| compound | system | method | remark | Bader charge of the reacting Al atom at the transition state [e] | Bader charge of the reacting O atom at the transition state [e] | Bader charge of the reacting C atom at the transition state [e] | Bader charge of the reacting F atom at the transition state [e] |
|---|---|---|---|---|---|---|---|
| Al2O3 (amorphous, clean surface) | etch step CH3F(g) → CH3 (on 1 O) + F (on 1 Al), with the surface's O-Al and O-Al formed, and O-Al parted (CH3F breaking its C-F bond), 1.11 nm² cell | r²SCAN+rVV10 | one patch of a glass that a learned potential made; charges from the smooth valence density | 2.49 | -1.62 | 0.02 | -0.77 |